{"compound": "aqueous-phase [Y(SO4)2(H2O)6]−", "system": "square antiprismatic, singlet, ligand bound by 2 sulfuryl O; ligand, in any protonation state: sulfate", "method": "B3LYP-D4/C-PCM with 12 explicit outer waters", "average bond length between Y and the ligand's sulfuryl O atoms [Å]": 2.296, "mean yttrium–oxygen distance for inner-sphere water ligands [Å]": 2.435, "number of H-bonds donated to outer-shell waters": 7, "total number of HBs accepted from the outer solvating waters": 12}